[r2SCAN] wolframite-type ScTaO4(011) slab [No. 13], outermost layer O, subsurface Sc: surface energy = 1.36 J/m²
[r2SCAN] MgCu2-type BaPt2(111) slab, outermost layer Ba, subsurface 3 Pt: work function = 1.84 eV
[r2SCAN+rVV10] TeSe2 [No. 166]: calculated layer band gap = 0.67 eV, calculated layer least direct gap = 1.22 eV, calculated layer band gap with spin-orbit coupling = 0.54 eV
[r2SCAN with HSE06 band edges] Cs5BiMo4O16 [C2/c], Pb on Bi's site, in the growth that favours it most (remark: further charges may be stable): formation energy with Fermi level at valence band top (charge -1) = 2.48 eV